Calculated properties

Crystal  Symmetry  Method  Formation energy [eV/atom]
GdAuS2  R-3m  r2SCAN+rVV10  -1.41
Ni2Cu2Zn3  Cmmm, No. 65  r2SCAN  -0.11
Y4Mg3Rh2  P2/m, No. 10  r2SCAN  -0.46
Hf3Sn2S8  C2/m, No. 12  r2SCAN  -1.35
Yb2CoIr3  R-3m  r2SCAN  -0.61
Ni2HfGe  Cmcm  r2SCAN  -0.58
Cs2SrTa6Cl18  R-3  r2SCAN+rVV10  -1.88
YPd2  Cmcm  r2SCAN  -0.85
Pd9Bi2Te  P4/mmm  r2SCAN  -0.19
Hf2Pd3Zn  P4mm, No. 99  r2SCAN  -0.73
Ba6BiSb2I3  C2/m, No. 12  r2SCAN+rVV10  -1.64
LaMg14Al  P-6m2, No. 187  r2SCAN  0.03